Computed values

Within PBEsol, a silicon dopant on an oxygen site in rock-salt BaO (space group Fm-3m, No. 225) (site fraction 1/27) is found to have a calculated gap between filled and empty levels of 0.000 eV.
The (110) surface of Fe2Ir3Zn (space group P4/mmm) (3.8 Å film) was studied in PBEsol, where its mean distance to the nearest neighbour equals 2.468 Å, its distance between the film's outermost nuclei equals 2.465 Å and its shortest distance between two atoms equals 2.435 Å.
Br substituting for Te (site 2 of 3) in Mg2Cd3Se2Te3 (space group Cm) (1 in 9) was studied in LDA (remark: doubtful: it includes the strain energy of another functional's geometry), where its substitution energy equals 0.2 eV.
Within PBEsol, the As4 Hf3 Ti1(11-20) surface (space group P3m1, No. 156) (3.7 Å thin film) is found to have a calculated band gap of 0.0 eV.
Ti substituting for Al in CuAlTe2 (space group I-42d) (1 in 8) was studied in r²SCAN, where its net spin moment of the cell equals 1.002 μB and its largest spin moment on one atom equals 0.939 μB.
The (110) surface of Fe4IrAl5 (space group P4/mmm) (8.2 Å film) was studied in GAM, where its density of states within about 0.2 eV of the Fermi level equals 0.880 states/eV per atom, its spin polarisation near the Fermi level equals -50.99 % and its largest spin moment on one atom equals 2.497 μB.
Within r²SCAN, a neutral P interstitial in Ga6NP5 (space group C222) (24-atom cell) is found to have a largest shift of a host atom of 0.990 Å.
Within r²SCAN, Ba4 S2 Sb1 (space group P21/m, No. 11) is found to have a density of states within about 0.4 eV of the Fermi level of 0.548 states/eV per atom.
Within PBEsol, a neutral sulfur antisite on the selenium site (site 2 of 2) in S4 Se3 Te1 Zn8 (space group Pmm2, No. 25) (32-atom supercell) is found to have a calculated widest gap near the Fermi level of 0.854 eV and a calculated gap between filled and empty levels of 0.854 eV.
Within PBEsol, a tantalum dopant on a niobium site (site 3 of 3) in a sheet of Nb3 Re1 Se8 (site fraction 1/9) is found to have a lattice constant a of 3.361 Å, a lattice constant b of 11.64 Å, a height between the outermost atoms of 3.422 Å, a mean distance from the doped site to its 6 nearest neighbours of 2.572 Å and a change in area per atom of -0.083 %.
Within PBEsol+DMFT, a gallium dopant on an aluminum site in Al1 Ni1 Ta4 (space group P4/mcc, No. 124) (site fraction 1/4) is found to have a largest lasting moment of a d shell in the paramagnet of 0.050 μB and a largest instantaneous moment of a d shell of 1.089 μB.
Within PBEsol, a neutral H interstitial in Ca3Mg2Ga4 (space group C2/m) (27-atom cell) is found to have a largest shift of a host atom of 0.231 Å.
TiCo2 (space group Pnma) was studied in v2-sregTM, where its calculated band gap equals 0.0 eV.
Within r²SCAN, Al2 As2 In3 Sb3 (space group R3m, No. 160) is found to have a lattice constant a of 4.386 Å and a lattice constant c of 54.18 Å.
Within HSE06, a neutral tin interstitial in As1 S1 Sn4 Te2 (space group P2/m, No. 10) (32-atom supercell) is found to have a density of states within about 0.4 eV of the Fermi level of 0.221 states/eV per atom.
A bismuth dopant on a niobium site in F6 Nb1 Pb1 (space group Fm-3m, No. 225) (site fraction 1/4) was studied in PBEsol, where its substitution energy equals 1.2 eV.